Computed values

Formula & Space group & Functional & Volume [Å³ per atom] \\
\hline
Sn3P4 & P63/m & PBE & 31 \\